DFT results

According to r2SCAN+rVV10, a trigonal BaCaAg2Sb2(10-12) slab (P-3m1, trigonal) (terminated by Sb over Ag) has an outward relaxation of surface Sb atoms relative to the slab center of 0.03 Å. At the r2SCAN+rVV10 level, a monoclinic C2H4LiO5P(010) slab (P2_1/c, monoclinic) (terminated by H over Li) shows an outward relaxation of surface H atoms relative to the slab center of 0.00 Å.